Formula	Space group	Case	Method	Remark	Substitution energy [eV]
Sc4Rh2CoZn	R-3m	Ti substituting for Sc (next to 1 Co, 4 Rh, 6 Sc and 3 Zn), 1 in 16	PET-OMat-S (machine-learned potential)	-	0.32
Heusler ZrAu2In	Fm-3m	Pt substituting for Au, 1 in 16	GGA-PBEsol	doubtful	-0.82
Sr2Zn2GeSn	P-6m2	Al substituting for Ge, 1 in 4	GGA-PBEsol	-	0.99
SbSeCl	P63mc	As substituting for Se, 1 in 18	PET-OMat-S+D3(BJ) (machine-learned potential)	-	1.12
orthorhombic Mn3Ni	Fmmm, orthorhombic	nickel-site aluminum, 1 in 8	MACE-MPA-0 (machine-learned potential)	-	-0.08
TiTa3Mo4	P4/mmm	Nb substituting for Ta (site 2 of 3), 1 in 12	r²SCAN+SOC	doubtful: it includes the strain energy of another functional's geometry	0.11
monoclinic Cd3HgSe2Te2	Pm, monoclinic	selenium-site phosphorus (next to 3 Cd and 1 Hg), 1 in 8	MS-B86bl	doubtful: it includes the strain energy of another functional's geometry	1.70
Zr4FeCo	I422	Hf substituting for Zr, 1 in 16	r²SCAN	-	-0.05
monoclinic Cd7S2Se3Te2	Cm, monoclinic	tellurium-site bismuth (site 1 of 2), 1 in 6	r²SCAN+D3(BJ)-ATM+SOC	doubtful: it includes the strain energy of another functional's geometry	1.90
orthorhombic NaHgPO4	Cmcm, orthorhombic	oxygen-site arsenic (site 2 of 2), 1 in 16	DFT-LDA	doubtful: it includes the strain energy of another functional's geometry	5.37
monoclinic In4Ga4As7Sb	Pm, monoclinic	indium-site magnesium (site 4 of 4), 1 in 8	r²SCAN	-	-0.08
orthorhombic La2Pt3InGa4	C222, orthorhombic	gallium-site cadmium (site 1 of 3), 1 in 12	r²SCAN	-	1.13
orthorhombic CaV3Sb4	Fmmm, orthorhombic	antimony-site tin (6-fold site), 1 in 16	r²SCAN	-	-0.15
Zn2SnSiN4	Pmn21	Bi substituting for Si, 1 in 4	HSE	doubtful: it includes the strain energy of another functional's geometry	7.19
tetragonal Sr2MgIn2	P4/mbm, tetragonal	indium-site tin, 1 in 12	SOGGA	doubtful: it includes the strain energy of another functional's geometry	-0.65
tetragonal Rh3Zn	I4/mmm, tetragonal	zinc-site mercury, 1 in 8	MACE-MPA-0 (machine-learned potential)	-	1.62